Calculated properties

[PBEsol+DMFT] InMnGaCl₆ (No. 149): theoretical band gap = 2.38 eV
[DFT (PBEsol)] MgHf3N4 (I4/mmm): theoretical band gap = 0.00 eV
[r2SCAN meta-GGA] TaCo (No. 11): theoretical band gap = 0.00 eV
[HSE06 hybrid DFT] hcp tin (No. 194): theoretical band gap = 0.00 eV [observed: Sn (α, Fd-3m): band gap 0.0 eV (300 K)]
[M11] BaCaCdSb₂ (No. 36): theoretical band gap = 5.35 eV
[rMS-RPBEl] MoRuCo₄ (No. 216): theoretical band gap = 0.00 eV
[HSE06 hybrid DFT] In3GaAs3Sb (Cm): theoretical band gap = 0.00 eV
[PBEsol+DMFT] NbPt₃ (No. 11), -3.6% biaxial strain in the (010) plane, other dimensions held: theoretical band gap = 0.00 eV
[PBEsol+DMFT] Ba2Fe2Rh2As3P (C2), at 4.5 GPa: theoretical band gap = 0.00 eV
[HSE06+D3(BJ)] C6H2F4 (P21/c): theoretical band gap = 4.93 eV
[PBEsol+SOC] NbCo₄Ti₅ (No. 123), at 9 GPa: theoretical band gap = 0.00 eV
[rev-vdW-DF2] SiH₂F₂ (No. 15): theoretical band gap = 6.36 eV
[HSE06 hybrid DFT] NpSn₃ (No. 123), +0.5% biaxial strain in the (100) plane: theoretical band gap = 0.00 eV [observed: unstrained NpSn3 (phase not stated): band gap 0 eV (metallic, no gap)]
[DFT-LDA] Hf₄C₂AsSe (No. 187), -2.25% biaxial strain in the (0001) plane: theoretical band gap = 0.00 eV
[HISS] Pt₂Ni₃Si₄ (No. 156) (remark: doubtful: it relaxed to a cell whose proportions differ from the given one's by over 8%): theoretical band gap = 0.00 eV
[DSH] Rb2GeClBr5 (I4mm): theoretical band gap = 3.55 eV